## CoVO$_{4}$ [C2/m, no. 12]
PBEsol results
lowest optical-branch frequency at the BZ center (negative for an imaginary mode): 146.7 cm⁻¹

## TiAgIn [C2/m, no. 12]
PET-OMat-S (machine-learned potential) results
lowest optical-branch frequency at the BZ center (negative for an imaginary mode): 64.76 cm⁻¹

## CaMg$_{5}$Se$_{6}$ [C2/m, no. 12]
PET-MAD-S 1.6 (machine-learned potential) results
lowest optical-branch frequency at the BZ center (negative for an imaginary mode): 96.19 cm⁻¹

## CoNi3Cu2 [P3m1]
PET-OMat-S (machine-learned potential) results
lowest optical-branch frequency at the BZ center (negative for an imaginary mode): 67.89 cm⁻¹

## ordered WS$_{1.5}$Te$_{0.5}$ [P2/m, no. 10]
rev-vdW-DF2 results
lowest optical-branch frequency at the BZ center (negative for an imaginary mode): 19.57 cm⁻¹

## Pd$_{4}$Bi$_{3}$ [I4/mmm, no. 139]
r²SCAN results
lowest optical-branch frequency at the BZ center (negative for an imaginary mode): 26.65 cm⁻¹

## TaAu$_{5}$ [Amm2, no. 38]
PBEsol results
lowest optical-branch frequency at the BZ center (negative for an imaginary mode): 38.82 cm⁻¹

## FrRbMnF6 [F-43m]
PBEsol results
lowest optical-branch frequency at the BZ center (negative for an imaginary mode): 48.17 cm⁻¹